Formula	System	Theory	Remark	Reactive adsorption energy from the gas (negative if exothermic) [eV]
SO2 adsorption on Si(100)-2×1 with a single Cl on each atom of every dimer	coverage 0.85 per nm², reacted: 1 of its O on 1 Si, its S on 1 Si, inserted into a surface bond, and in the surface 1 Si-Si bond opened	r2SCAN+rVV10	not checked against measurements; other products may be lower	-0.33
BuPO3H2 adsorbed on dried amorphous SiO2, with strained, exposed Si and 1.4 free OH per nm²	coverage 0.69 per nm², reacted: split into C4H10PO3 (on Si) and H (on O), 1 O-H bond opened	ωB97M-V//r2SCAN+rVV10	the same calculation in r2SCAN+rVV10 missed its lab check; one small patch, and a learned potential made the glass; the surface is metastable, as it has a lower form; other products may be lower	-3.46